DFT results

[HSE06 on r2SCAN geometries] AlAs in F-43m, in uniaxial strain normal to (111), lateral lattice held (remark: on a coarse k-mesh that may miss the band edges): Eg at σ_max(r2SCAN) = 0.92 eV